We ran r²SCAN on Ir2MnLa2 [No. 12] and found that its calculated band gap Eg is 0.00 eV.